When Ag2Li2SrP2 [R-3m] is calculated with MACE-MPA-0 (machine-learned potential), the E_form is -0.57 eV atom⁻¹.